Computed values

compound  space group  case  method  remark  result
Si  Fd-3m  ordered alloy with Ti on 1 of 16 Si sites, neutral Si15Ti cell of symmetry F-43m, in shear on (111) along [11-2], other stresses relaxed  r2SCAN  -  E_strain at shear strain γ = 1.4% 0.5 meV atom⁻¹; E_strain at shear strain γ = 3.5% 3.3 meV atom⁻¹; E_strain at shear strain γ = 7% 13.0 meV atom⁻¹; E_strain at shear strain γ = 10.5% 28.7 meV atom⁻¹; E_strain at shear strain γ = 14% 49.7 meV atom⁻¹; E_strain at shear strain γ = 17.5% 75.1 meV atom⁻¹
AlN  P6₃mc  ordered alloy formed by replacing 1 out of every 8 N atoms with Si, WZ structure, P3m1 Al₈N₇Si cell, charge state q = 0, (10-10)[-12-10] shear loading, other σij = 0  r2SCAN  -  E_strain at shear strain γ = 21% 91.5 meV atom⁻¹; E_strain at shear strain γ = 24.5% 122.7 meV atom⁻¹; E_strain at shear strain γ = 26.6% 142.7 meV atom⁻¹; E_strain at shear strain γ = 27.4% 149.6 meV atom⁻¹; E_strain at shear strain γ = 28% 155.4 meV atom⁻¹; E_strain at shear strain γ = 28.9% 163.5 meV atom⁻¹
W  Im-3m  equitriaxial tensile stress state  r2SCAN  -  stored elastic energy at 0.8% mean normal strain 8.9 meV atom⁻¹; stored elastic energy at 2% mean normal strain 54.0 meV atom⁻¹; stored elastic energy at 4% mean normal strain 203.2 meV atom⁻¹; stored elastic energy at 6% mean normal strain 430.0 meV atom⁻¹; stored elastic energy at 8% mean normal strain 719.1 meV atom⁻¹; stored elastic energy at 10% mean normal strain 1057.5 meV atom⁻¹
Ru  P6₃/mmc  (10-10)[-12-10] shear loading, all other σij = 0  r2SCAN  -  E_strain at shear strain γ = 1.4% 1.7 meV atom⁻¹; E_strain at shear strain γ = 3.5% 10.4 meV atom⁻¹; E_strain at shear strain γ = 7% 41.0 meV atom⁻¹; E_strain at shear strain γ = 10.5% 89.3 meV atom⁻¹
Ga₂O₃  C2/m  beta gallium oxide type, a longest, b shortest, beta = 104 deg, shear loading on (100) parallel to [011], all other strains free to relax  r2SCAN  -  E_strain at shear strain γ = 1.4% 0.6 meV atom⁻¹; E_strain at shear strain γ = 3.5% 3.6 meV atom⁻¹; E_strain at shear strain γ = 7% 14.2 meV atom⁻¹; E_strain at shear strain γ = 10.5% 32.0 meV atom⁻¹; E_strain at shear strain γ = 14% 57.0 meV atom⁻¹; E_strain at shear strain γ = 17.5% 88.7 meV atom⁻¹
GaAs  F-43m  isotropic in-plane tensile strain, (111) orientation, out-of-plane lattice spacing optimized  r2SCAN  -  E_strain at 0.8% biaxial strain 1.5 meV atom⁻¹; E_strain at 2% biaxial strain 9.2 meV atom⁻¹; E_strain at 4% biaxial strain 35.1 meV atom⁻¹; E_strain at 6% biaxial strain 74.9 meV atom⁻¹; E_strain at 8% biaxial strain 126.2 meV atom⁻¹; E_strain at 10% biaxial strain 186.7 meV atom⁻¹
InP  F-43m  uniaxial strain ⊥ (100), zero transverse strain  r2SCAN  -  strain energy at 36% tensile strain 723.7 meV atom⁻¹; strain energy at 39% tensile strain 817.4 meV atom⁻¹; strain energy at 42% tensile strain 910.6 meV atom⁻¹; strain energy at 45% tensile strain 1002.5 meV atom⁻¹
C  Fd-3m  isotropic in-plane tensile strain, (110) orientation, out-of-plane lattice spacing optimized  r2SCAN  -  E_strain at 0.8% biaxial strain 2.7 meV atom⁻¹; E_strain at 2% biaxial strain 16.9 meV atom⁻¹; E_strain at 4% biaxial strain 64.9 meV atom⁻¹; E_strain at 6% biaxial strain 139.8 meV atom⁻¹; E_strain at 8% biaxial strain 237.1 meV atom⁻¹; E_strain at 10% biaxial strain 352.9 meV atom⁻¹
CoSi₂  Fm-3m  CaF2 prototype, uniform dilation under tensile load  r2SCAN  -  stored elastic energy at 12% mean normal strain 642.9 meV atom⁻¹; stored elastic energy at 14% mean normal strain 815.1 meV atom⁻¹; stored elastic energy at 16% mean normal strain 994.3 meV atom⁻¹; stored elastic energy at 18% mean normal strain 1177.6 meV atom⁻¹
Ge  Fd-3m  (001)[110] shear loading, all other σij = 0  r2SCAN  -  E_strain at shear strain γ = 21% 183.1 meV atom⁻¹; E_strain at shear strain γ = 24.5% 238.7 meV atom⁻¹; E_strain at shear strain γ = 26.8% 276.8 meV atom⁻¹; E_strain at shear strain γ = 28% 296.4 meV atom⁻¹; E_strain at shear strain γ = 29.8% 324.7 meV atom⁻¹; E_strain at shear strain γ = 31.5% 352.9 meV atom⁻¹
TiN  Fm-3m  under uniaxial tension along [110], all other stress components relaxed  r2SCAN  past the first instability in r2SCAN  strain energy at 15% tensile strain 232.0 meV atom⁻¹; strain energy at 17.5% tensile strain 298.1 meV atom⁻¹; strain energy at 20% tensile strain 367.3 meV atom⁻¹; strain energy at 22.5% tensile strain 438.1 meV atom⁻¹; strain energy at 25% tensile strain 509.8 meV atom⁻¹; strain energy at 27.5% tensile strain 582.4 meV atom⁻¹